DFT results

With optB88-vdW//rev-vdW-DF2, we obtain for the reaction Mo(CH2CHCH2)Cp(CO)2* + O* → Mo(CH2CCH2)Cp(CO)2* + OH* on Mo(321) (remark: this method puts whole depositions too far uphill) a reaction energy (each species adsorbed separately) of 0.19 eV.